| Crystal | Symmetry | Functional | Remark | Electron band mass [m_0] | measured |
|---|---|---|---|---|---|
| K2SrTeI2 | Ibam | r2SCAN+rVV10 | - | 0.61 | - |
| C | Fd-3m | HSE06 with spin-orbit coupling where it matters, over all directions | - | 0.38 | electron mass 0.386 m_e (diamond, single crystal, conductivity, time-resolved cyclotron resonance) |
| calcite-type InBO3 | R-3c | HSE06 with spin-orbit coupling where it matters, over all directions | - | 0.46 | - |
| AsS3 | P321 | r2SCAN+rVV10, without spin-orbit coupling, over all directions | - | 1.88 | - |
| RuBi3Ag20F32 | I-4, no. 82 | r2SCAN, without spin-orbit coupling, over all directions | or more | 50.00 | - |
| BN | R3m, no. 160 | DFT (r2SCAN) | - | 0.49 | - |
| Zn7Mg5O12 | Pm, no. 6 | r2SCAN+rVV10 | - | 0.30 | - |
| Mg7O7HF | P-3m1, no. 164 | r2SCAN+rVV10, without spin-orbit coupling, over all directions | - | 0.71 | - |
| 4H-SiC | - | r2SCAN+rVV10 | - | 0.36 | electron mass 0.4 m_e (4H, per valley with 3 valleys, used for Richardson constant on (0001)) |
| Sn23Sr7Sb2O32 | P1, no. 1 | r2SCAN, without spin-orbit coupling, over all directions | - | 0.83 | - |
| SrNa2GeS4 | I-42m, no. 121 | r2SCAN, without spin-orbit coupling, over all directions | - | 0.56 | - |
| ZnMg15S16 | I-43m, no. 217 | r2SCAN, without spin-orbit coupling, over all directions | - | 0.28 | - |